Relaxed structures from a DFT study of Ti(CH3)Cl3 adsorbed on Al-terminated γ-TiAl(110) precovered with 19.0 Ti per nm²

They can include metastable forms and reference structures, such as a clean host or a free molecule. Learned potentials proposed many of the starting structures, and made any amorphous part.

A slab (Al48CCl3H3Ti63), relaxed in rev-vdW-DF2 with the first 48 atoms held:
118
Lattice="12.1905 0 0 -4.0635 11.2331 0 0 0 27.5" pbc="T T F"
Al 0 1.404 6
Al 4.064 1.404 6
Al 8.127 1.404 6
Al 0 4.212 6
Al 4.064 4.212 6
Al 8.127 4.212 6
Al 0 7.021 6
Al 4.064 7.021 6
Al 8.127 7.021 6
Al 0 9.829 6
Al 4.064 9.829 6
Al 8.127 9.829 6
Ti 2.032 0 7.404
Ti 6.095 0 7.404
Ti 10.159 0 7.404
Ti 2.032 2.808 7.404
Ti 6.095 2.808 7.404
Ti 10.159 2.808 7.404
Ti -2.032 5.617 7.404
Ti 2.032 5.617 7.404
Ti 6.095 5.617 7.404
Ti -2.032 8.425 7.404
Ti 2.032 8.425 7.404
Ti 6.095 8.425 7.404
Al 0 1.404 8.808
Al 4.064 1.404 8.808
Al 8.127 1.404 8.808
Al 0 4.212 8.808
Al 4.064 4.212 8.808
Al 8.127 4.212 8.808
Al 0 7.021 8.808
Al 4.064 7.021 8.808
Al 8.127 7.021 8.808
Al 0 9.829 8.808
Al 4.064 9.829 8.808
Al 8.127 9.829 8.808
Ti 2.032 0 10.212
Ti 6.095 0 10.212
Ti 10.159 0 10.212
Ti 2.032 2.808 10.212
Ti 6.095 2.808 10.212
Ti 10.159 2.808 10.212
Ti -2.032 5.617 10.212
Ti 2.032 5.617 10.212
Ti 6.095 5.617 10.212
Ti -2.032 8.425 10.212
Ti 2.032 8.425 10.212
Ti 6.095 8.425 10.212
Al 0.001 1.405 11.627
Al 4.067 1.416 11.607
Al 8.126 1.396 11.607
Al -0.002 4.207 11.623
Al 4.063 4.218 11.621
Al 8.127 4.212 11.603
Al -0.002 7.008 11.608
Al 4.063 7.019 11.627
Al 8.127 7.027 11.605
Al 0.001 9.829 11.6
Al 4.058 9.819 11.616
Al 8.131 9.84 11.613
Ti -2.025 8.429 12.95
Ti 2.055 0.031 12.99
Ti 2.026 2.813 13.015
Ti 6.113 2.82 12.973
Ti 10.15 2.788 12.991
Ti 2.035 5.612 13.012
Ti 6.105 5.635 12.986
Ti 10.136 5.602 12.977
Ti 2.019 8.394 12.993
Ti 6.093 8.439 13
Ti 2.028 11.225 12.96
Ti 6.09 11.22 12.997
Al 8.095 1.369 14.428
Al 4.126 1.452 14.404
Al 8.123 4.213 14.405
Al -0.063 6.972 14.403
Al 8.152 7.052 14.431
Al -0.005 9.825 14.393
Al 8.182 9.866 14.416
Al -0.044 4.185 14.484
Al 4.104 4.241 14.476
Al 4.009 9.792 14.469
Al -0.011 1.393 14.576
Al 4.085 7.03 14.562
Ti -1.973 8.448 15.733
Ti 2.216 0.086 15.813
Ti 2.092 2.846 15.776
Ti 6.169 2.837 15.786
Ti 10.029 2.784 15.76
Ti 1.968 5.591 15.776
Ti 6.208 5.64 15.76
Ti 10.08 5.581 15.797
Ti 1.878 8.348 15.793
Ti 6.176 8.481 15.781
Ti 1.965 11.186 15.751
Ti 6.042 11.189 15.777
Ti 8.112 4.218 17.245
Ti -0.02 9.808 17.246
Ti 8.47 10.018 17.229
Ti 8.289 1.24 17.323
Ti 4.446 1.466 17.299
Ti 0.229 4.147 17.324
Ti 3.849 4.302 17.311
Ti -0.414 6.963 17.297
Ti 7.915 7.158 17.347
Ti 3.622 9.66 17.338
Ti 11.616 1.327 17.521
Ti 4.647 7.132 17.509
Ti 2.044 1.717 18.12
Ti 2.026 6.82 18.142
Ti 6.129 9.901 18.253
Cl 9.625 1.002 19.323
Cl 6.477 7.575 19.327
C 8.184 10.81 19.277
H -3.03 10.275 19.385
Cl 3.194 8.524 19.493
H 0.246 0.645 19.605
H 7.542 10.427 20.103

A slab (Al48CCl3H3Ti63), relaxed in rev-vdW-DF2 with the first 48 atoms held:
118
Lattice="12.1905 0 0 -4.0635 11.2331 0 0 0 27.5" pbc="T T F"
Al 0 1.404 6
Al 4.064 1.404 6
Al 8.127 1.404 6
Al 0 4.212 6
Al 4.064 4.212 6
Al 8.127 4.212 6
Al 0 7.021 6
Al 4.064 7.021 6
Al 8.127 7.021 6
Al 0 9.829 6
Al 4.064 9.829 6
Al 8.127 9.829 6
Ti 2.032 0 7.404
Ti 6.095 0 7.404
Ti 10.159 0 7.404
Ti 2.032 2.808 7.404
Ti 6.095 2.808 7.404
Ti 10.159 2.808 7.404
Ti -2.032 5.617 7.404
Ti 2.032 5.617 7.404
Ti 6.095 5.617 7.404
Ti -2.032 8.425 7.404
Ti 2.032 8.425 7.404
Ti 6.095 8.425 7.404
Al 0 1.404 8.808
Al 4.064 1.404 8.808
Al 8.127 1.404 8.808
Al 0 4.212 8.808
Al 4.064 4.212 8.808
Al 8.127 4.212 8.808
Al 0 7.021 8.808
Al 4.064 7.021 8.808
Al 8.127 7.021 8.808
Al 0 9.829 8.808
Al 4.064 9.829 8.808
Al 8.127 9.829 8.808
Ti 2.032 0 10.212
Ti 6.095 0 10.212
Ti 10.159 0 10.212
Ti 2.032 2.808 10.212
Ti 6.095 2.808 10.212
Ti 10.159 2.808 10.212
Ti -2.032 5.617 10.212
Ti 2.032 5.617 10.212
Ti 6.095 5.617 10.212
Ti -2.032 8.425 10.212
Ti 2.032 8.425 10.212
Ti 6.095 8.425 10.212
Al 0.005 1.399 11.621
Al 4.058 1.397 11.622
Al 8.124 1.403 11.596
Al 0 4.212 11.616
Al 4.059 4.21 11.617
Al 8.132 4.215 11.601
Al -0.006 7.027 11.619
Al 4.06 7.014 11.607
Al 8.139 7.03 11.605
Al -0.004 9.832 11.629
Al 4.056 9.821 11.598
Al 8.139 9.84 11.619
Ti 2.027 2.797 12.999
Ti 6.097 2.811 12.969
Ti 10.155 2.814 12.97
Ti -2.031 5.629 12.973
Ti 2.022 5.611 12.995
Ti 6.111 5.613 12.967
Ti 2.022 8.412 12.994
Ti 6.101 8.428 12.951
Ti -2.026 8.463 13.017
Ti 2.036 11.217 12.974
Ti 6.079 11.229 12.963
Ti -2.023 11.232 13.051
Al 8.119 1.418 14.389
Al 8.137 4.234 14.404
Al 4.1 6.975 14.417
Al 8.135 7.052 14.421
Al 4.061 9.796 14.395
Al -0.047 1.402 14.476
Al 4.106 1.387 14.474
Al -0.04 4.211 14.484
Al 4.091 4.195 14.475
Al -0.025 7.046 14.467
Al 8.088 9.877 14.486
Al 0.04 9.823 14.589
Ti 2.011 5.581 15.74
Ti 6.071 8.418 15.711
Ti 10.044 0.013 15.756
Ti 2.032 2.805 15.77
Ti 6.181 2.825 15.774
Ti 10.058 2.852 15.774
Ti 6.181 5.594 15.757
Ti 10.096 5.663 15.793
Ti 2.141 8.334 15.83
Ti -2.105 8.522 15.841
Ti 2.145 11.196 15.76
Ti 2.021 0.062 15.944
Ti 8.107 1.407 17.209
Ti 8.121 4.24 17.241
Ti 4.021 9.721 17.233
Ti 4.357 1.319 17.306
Ti -0.38 1.411 17.322
Ti 0.157 4.218 17.307
Ti 3.898 4.192 17.298
Ti 4.54 6.953 17.308
Ti -0.308 7.144 17.323
Ti 8.172 7.135 17.268
Ti 7.69 9.823 17.423
Ti 0.512 9.656 17.59
Ti 2.141 6.677 18.07
Ti 2.001 1.763 18.169
Ti -2.004 9.885 18.3
C -0.408 8.355 19.299
H -0.442 7.231 19.433
Cl 8.259 8.275 19.408
Cl 3.823 0.237 19.488
Cl 0.256 0.294 19.49
H -1.277 8.664 19.94
H 0.471 8.673 19.902

A slab (Al48CCl3H3Ti63), relaxed in rev-vdW-DF2 with the first 48 atoms held:
118
Lattice="12.1905 0 0 -4.0635 11.2331 0 0 0 27.5" pbc="T T F"
Al 0 1.404 6
Al 4.064 1.404 6
Al 8.127 1.404 6
Al 0 4.212 6
Al 4.064 4.212 6
Al 8.127 4.212 6
Al 0 7.021 6
Al 4.064 7.021 6
Al 8.127 7.021 6
Al 0 9.829 6
Al 4.064 9.829 6
Al 8.127 9.829 6
Ti 2.032 0 7.404
Ti 6.095 0 7.404
Ti 10.159 0 7.404
Ti 2.032 2.808 7.404
Ti 6.095 2.808 7.404
Ti 10.159 2.808 7.404
Ti -2.032 5.617 7.404
Ti 2.032 5.617 7.404
Ti 6.095 5.617 7.404
Ti -2.032 8.425 7.404
Ti 2.032 8.425 7.404
Ti 6.095 8.425 7.404
Al 0 1.404 8.808
Al 4.064 1.404 8.808
Al 8.127 1.404 8.808
Al 0 4.212 8.808
Al 4.064 4.212 8.808
Al 8.127 4.212 8.808
Al 0 7.021 8.808
Al 4.064 7.021 8.808
Al 8.127 7.021 8.808
Al 0 9.829 8.808
Al 4.064 9.829 8.808
Al 8.127 9.829 8.808
Ti 2.032 0 10.212
Ti 6.095 0 10.212
Ti 10.159 0 10.212
Ti 2.032 2.808 10.212
Ti 6.095 2.808 10.212
Ti 10.159 2.808 10.212
Ti -2.032 5.617 10.212
Ti 2.032 5.617 10.212
Ti 6.095 5.617 10.212
Ti -2.032 8.425 10.212
Ti 2.032 8.425 10.212
Ti 6.095 8.425 10.212
Al -0.008 1.415 11.613
Al 4.069 1.409 11.618
Al 8.125 1.408 11.605
Al 0 4.204 11.623
Al 4.061 4.211 11.623
Al 8.127 4.219 11.619
Al 0.002 7.016 11.612
Al 4.06 7.019 11.622
Al 8.131 7.013 11.61
Al 0.001 9.834 11.61
Al 4.068 9.816 11.608
Al 8.123 9.828 11.602
Ti 2.022 0.018 12.966
Ti 2.032 2.801 13.014
Ti 6.111 2.812 12.987
Ti 10.137 2.811 13.004
Ti -2.012 5.61 12.999
Ti 2.023 5.611 12.995
Ti 6.084 5.623 13.004
Ti -2.028 8.427 12.96
Ti 2.024 8.428 12.995
Ti 6.113 8.407 12.989
Ti 2.051 11.219 12.973
Ti 6.084 11.231 12.962
Al -0.048 1.433 14.442
Al 4.095 1.4 14.448
Al 8.121 1.41 14.445
Al 8.163 6.986 14.405
Al 4.11 9.778 14.411
Al 8.117 9.838 14.418
Al -0.01 4.172 14.481
Al 4.058 4.209 14.471
Al 8.13 4.223 14.465
Al -0.008 7.024 14.458
Al 4.051 7.023 14.515
Al -0.028 9.847 14.461
Ti 1.978 0.048 15.713
Ti -2.084 8.435 15.701
Ti 2.126 11.169 15.743
Ti 6.077 11.201 15.723
Ti 6.115 2.807 15.782
Ti 10.087 2.826 15.839
Ti -1.993 5.568 15.82
Ti 1.968 5.599 15.773
Ti 6.106 5.615 15.789
Ti 6.235 8.355 15.836
Ti 2.014 8.45 15.762
Ti 2.074 2.788 15.857
Ti 4.386 9.749 17.243
Ti 4.476 1.236 17.345
Ti -0.47 1.417 17.297
Ti 0.09 4.119 17.292
Ti 4.081 4.277 17.275
Ti 7.994 4.272 17.295
Ti 8.463 7.017 17.279
Ti 8.355 9.944 17.323
Ti 3.537 7.094 17.416
Ti 0.298 7.211 17.407
Ti -0.633 9.891 17.383
Ti 7.638 1.234 17.551
Ti 1.906 1.151 18.146
Ti 6.038 6.8 18.126
Ti 1.928 9.957 18.228
C 5.784 0.976 19.193
H 4.875 1.635 19.338
Cl 1.882 7.627 19.313
Cl -2.278 10.205 19.333
Cl 4.24 10.683 19.433
H 6.622 1.648 19.513
H 5.712 0.258 20.04

A slab (Al48CCl3H3Ti63), relaxed in rev-vdW-DF2 with the first 48 atoms held:
118
Lattice="12.1905 0 0 -4.0635 11.2331 0 0 0 27.5" pbc="T T F"
Al 0 1.404 6
Al 4.064 1.404 6
Al 8.127 1.404 6
Al 0 4.212 6
Al 4.064 4.212 6
Al 8.127 4.212 6
Al 0 7.021 6
Al 4.064 7.021 6
Al 8.127 7.021 6
Al 0 9.829 6
Al 4.064 9.829 6
Al 8.127 9.829 6
Ti 2.032 0 7.404
Ti 6.095 0 7.404
Ti 10.159 0 7.404
Ti 2.032 2.808 7.404
Ti 6.095 2.808 7.404
Ti 10.159 2.808 7.404
Ti -2.032 5.617 7.404
Ti 2.032 5.617 7.404
Ti 6.095 5.617 7.404
Ti -2.032 8.425 7.404
Ti 2.032 8.425 7.404
Ti 6.095 8.425 7.404
Al 0 1.404 8.808
Al 4.064 1.404 8.808
Al 8.127 1.404 8.808
Al 0 4.212 8.808
Al 4.064 4.212 8.808
Al 8.127 4.212 8.808
Al 0 7.021 8.808
Al 4.064 7.021 8.808
Al 8.127 7.021 8.808
Al 0 9.829 8.808
Al 4.064 9.829 8.808
Al 8.127 9.829 8.808
Ti 2.032 0 10.212
Ti 6.095 0 10.212
Ti 10.159 0 10.212
Ti 2.032 2.808 10.212
Ti 6.095 2.808 10.212
Ti 10.159 2.808 10.212
Ti -2.032 5.617 10.212
Ti 2.032 5.617 10.212
Ti 6.095 5.617 10.212
Ti -2.032 8.425 10.212
Ti 2.032 8.425 10.212
Ti 6.095 8.425 10.212
Al 0.001 1.405 11.627
Al 4.067 1.416 11.607
Al 8.126 1.397 11.607
Al -0.001 4.207 11.624
Al 4.063 4.218 11.621
Al 8.127 4.211 11.603
Al -0.002 7.007 11.608
Al 4.063 7.019 11.626
Al 8.127 7.027 11.605
Al 0.001 9.829 11.6
Al 4.058 9.819 11.616
Al 8.132 9.84 11.613
Ti -2.025 8.429 12.949
Ti 2.055 0.031 12.99
Ti 2.026 2.813 13.015
Ti 6.113 2.82 12.973
Ti 10.151 2.788 12.992
Ti 2.035 5.612 13.014
Ti 6.106 5.635 12.985
Ti 10.136 5.601 12.977
Ti 2.019 8.394 12.992
Ti 6.094 8.439 12.999
Ti 2.028 11.225 12.96
Ti 6.09 11.221 12.997
Al 8.095 1.369 14.428
Al 4.126 1.452 14.403
Al 8.122 4.212 14.405
Al -0.063 6.972 14.404
Al 8.152 7.052 14.431
Al -0.005 9.825 14.392
Al 8.182 9.866 14.415
Al -0.043 4.185 14.486
Al 4.105 4.241 14.475
Al 4.009 9.792 14.468
Al -0.01 1.393 14.577
Al 4.085 7.03 14.563
Ti -1.974 8.448 15.734
Ti 2.218 0.085 15.813
Ti 2.094 2.845 15.777
Ti 6.167 2.837 15.786
Ti 10.028 2.785 15.761
Ti 1.969 5.592 15.778
Ti 6.208 5.64 15.76
Ti 10.079 5.581 15.798
Ti 1.88 8.348 15.791
Ti 6.175 8.482 15.781
Ti 1.964 11.186 15.752
Ti 6.043 11.19 15.777
Ti 8.11 4.219 17.246
Ti -0.02 9.806 17.245
Ti 8.468 10.022 17.227
Ti 8.289 1.24 17.324
Ti 4.443 1.464 17.298
Ti 0.229 4.148 17.325
Ti 3.854 4.303 17.31
Ti -0.416 6.962 17.299
Ti 7.913 7.161 17.347
Ti 3.623 9.66 17.338
Ti 11.616 1.33 17.521
Ti 4.646 7.131 17.507
Ti 2.043 1.714 18.122
Ti 2.025 6.826 18.142
Ti 6.129 9.903 18.252
Cl 9.625 1.001 19.324
Cl 6.473 7.577 19.328
C 8.181 10.806 19.278
H -3.036 10.266 19.387
Cl 3.187 8.534 19.495
H 0.245 0.637 19.613
H 7.534 10.419 20.099
